Simulation summary

compound; system; method; Cd–F distance [angstrom]
gaseous CdF; name: cadmium monofluoride; ωB97X-D3(BJ); 2.000